Calculated properties

the iridium acetylacetonate complex Ir(acac)3 adsorbed on Ir(111) (acac: acetylacetonate) was studied in rev-vdW-DF2, where its d(C_ads–Ir_surf), shortest equals 2.16 Å, its d(O_ads–Ir_surf), shortest equals 2.11 Å, its largest C-C bond length inside the adsorbate equals 1.52 Å, its maximum Ir–O bond distance in the adsorbate equals 2.08 Å and its maximum C–O bond distance in the adsorbate equals 1.44 Å.